Computed values

r2SCAN+D3(BJ) run on triclinic W2SeSTe2 (space group P1) finished: harmonic mean of the directional hole effective masses = 1.109 m_e, highest zone-center phonon frequency of the computed cell = 376.8 1/cm, alloy formation enthalpy from the Pm parent compounds WSeTe and WSTe = 2.698 meV/atom
HLE16 run on tetragonal Ca4BiTe2I (space group I4/mmm) finished: harmonic mean of the directional hole effective masses = 0.623 m_e
r2SCAN+D3(BJ) run on tetragonal CaGa2SiN4 (space group I-42m) finished: harmonic mean of the directional hole effective masses = 1.014 m_e
r²SCAN run on orthorhombic calcium magnesium yttrium oxide CaMgY4O8 (space group Amm2) (remark: doubtful) finished: harmonic mean of the directional hole effective masses = 1.536 m_e